| Crystal | Case | Functional | Remark | Transition-state energy referenced to the vapor-phase reactant [eV] |
|---|---|---|---|---|
| the reaction CH3OH* → CH2OH* + H* on Ru(10-15) precovered with 2.2 tmm per nm² | 1.35 nm² cell, tmm: trimethylenemethane | r2SCAN+rVV10//rev-vdW-DF2 | the same calculation in rev-vdW-DF2 missed its lab check on clean surfaces' barriers; the layer has a lower arrangement that the search missed; the barrier may be far too high, as the path may not begin at the reactant's lowest pose; counts from the reactant's rearranged layer; the top may be too high, as its layer is in a higher form than the reactant's; the search may have missed a lower arrangement of the layer; any barrier to entering the layer is left out | -0.28 |
| the reaction CH3CH2OH* → CH2CH2OH* + H* on Mo(110) precovered with 2.3 (Cp) per nm² | 1.75 nm² cell | rev-vdW-DF2 | this method missed its lab check on clean surfaces' barriers; any barrier to entering the layer is left out | 0.04 |